- cyclo[CH<sub>2</sub>CH<sub>2</sub>CH<sub>2</sub>CHCH]_ads → cyclo[CH<sub>2</sub>CH<sub>2</sub>CHCHCH]_ads + H_ads at the molybdenum (111) surface: rev-vdW-DF2 (remark: this method missed its lab check) intrinsic activation energy of the surface step, from the adsorbed reactant 0.27 eV, apparent activation barrier, referenced to the gas-phase reactant -1.43 eV
- dissociation of adsorbed cyclo[C(C(CH)(CH<sub>2</sub>))CH(O)CHC(C)CHCH] into cyclo[C(C(C)(CH<sub>2</sub>))CH(O)CHC(C)CHCH]* and H* on Ru(0001): r2SCAN+rVV10//rev-vdW-DF2 (remark: the same calculation in rev-vdW-DF2 missed its lab check) intrinsic activation energy of the surface step, from the adsorbed reactant 0.40 eV